formula & symmetry & system & measured & functional & remark & result \\
\hline
triclinic NHS$_2$F$_6$ & #1 & - & - & rev-vdW-DF2 & - & atomic volume 14.8 Å³ per atom \\
tetragonal RbPb$_2$ClF$_4$ & #99 & - & - & HSEsol & - & calculated E$_g$^dir 5.16 eV; volumetric mass density 6.23 g cm⁻³; energy above the convex hull of competing phases 19 meV atom⁻¹ \\
monoclinic Na$_2$MnFeO$_4$ & #13 & - & - & r2SCAN meta-GGA & the magnetic order is undecided & max. atomic moment 3.84 μB; magnetization 0.00 T; energy advantage of parallel spin alignment over the best alternative arrangement -82 meV per magnetic atom \\
post-aragonite SrCO$_3$ & #59 & - & SrCO3 (Pnma): density 3.7 g/cm³ (288 to 298 K) & HSE06 hybrid DFT & - & calculated E$_g$^dir 6.75 eV; volumetric mass density 4.13 g cm⁻³; energy above the convex hull of competing phases 112 meV atom⁻¹ \\
monoclinic BaFeAlO$_4$ & #5 & - & - & r²SCAN+U & - & max. atomic moment 3.68 μB; magnetization 0.00 T; energy advantage of parallel spin alignment over the best alternative arrangement -238 meV per magnetic atom \\
monoclinic Ni$_3$MnCl$_8$ & #10 & - & - & r²SCAN+U & - & volumetric mass density 3.25 g cm⁻³; energy above the convex hull of competing phases 8 meV atom⁻¹ \\
tetragonal CoIr & #123 & - & - & r²SCAN with spin-orbit coupling, self-consistent & - & self-consistent r2SCAN magnetocrystalline anisotropy constant K 6.90 MJ/m³; MAE per magnetic atom (r2SCAN, self-consistent) 1.087 meV \\
monoclinic CrTaO$_4$ & #13 & - & - & r2SCAN meta-GGA & - & net magnetization 0.00 μB/atom \\
monoclinic KNaSi$_2$O$_5$ & #4 & - & - & r2SCAN meta-GGA & - & formation enthalpy -2.73 eV atom⁻¹ \\
cubic Cs$_3$TeI & #221 & - & - & r²SCAN+rVV10 & - & volumetric mass density 2.92 g cm⁻³; energy above the convex hull of competing phases 278 meV atom⁻¹; cohesive energy per atom 2.46 eV atom⁻¹ \\
orthorhombic Li$_3$SbS$_4$ & #31 & - & - & HSE06 hybrid DFT & - & calculated E$_g$ 3.34 eV \\
tetragonal Ba$_2$ZrTcO$_6$ & #140 & - & - & r2SCAN meta-GGA & - & net magnetization 0.00 μB/atom \\
VO(AsO4) & Cc & - & - & r2SCAN meta-GGA & - & net magnetization 0.00 μB/atom \\
tetragonal Pb$_2$TiVO$_6$ & #107 & - & - & r²SCAN+U & - & formation enthalpy -2.31 eV atom⁻¹ \\
cubic Mn$_3$Si & #225 & - & - & DFT (PBE) & - & net magnetization 0.25 μB/atom \\
rhombohedral YAg$_2$BiSe$_4$ & #166 & - & - & HSE06 with spin-orbit coupling & - & ΔE$_g$ (smallest vertical gap minus band gap, HSE06 with SOC) 0.38 eV; SOC-induced band gap narrowing (HSE06) 0.45 eV \\
hexagonal SrNbB$_4$ & #191 & nonmagnetic calculation & - & r2SCAN meta-GGA & - & atomic volume 11.2 Å³ per atom \\
LiBO2 & I-42d & gap: G0W0, wavelength: 589, thickness: 500 & - & an independent-particle absorption spectrum (r²SCAN, shifted to G0W0's gap) & - & V-number 131.8 \\
rhombohedral LiOCN & #160 & - & - & r2SCAN meta-GGA & - & net magnetization 0.00 μB/atom \\
tetragonal YAu$_2$ & #139 & - & - & r2SCAN meta-GGA & - & volumetric mass density 12.81 g cm⁻³; energy above the convex hull of competing phases -79 meV atom⁻¹; cohesive energy per atom 4.57 eV atom⁻¹; DOS at the Fermi level 0.35 per eV per atom \\
orthorhombic AlOCl & #59 & - & - & PBE0 & - & E$_g$ (PBE0) 8.01 eV \\
hexagonal GdNiPb & #189 & - & - & r2SCAN meta-GGA & - & max. atomic moment 7.10 μB; magnetization 1.33 T; absolute value of the spin polarization at E$_F$ 1 %; energy advantage of parallel spin alignment over the best alternative arrangement 5 meV per magnetic atom \\
AgCuF$_5$Rb & C2/c & - & - & r2SCAN meta-GGA & - & max. atomic moment 1.03 μB; absolute value of the spin polarization at E$_F$ 0.0 % \\
trigonal TeSe$_2$ & #164 & - & - & HSE06 hybrid DFT & - & calculated E$_g$ 0.33 eV \\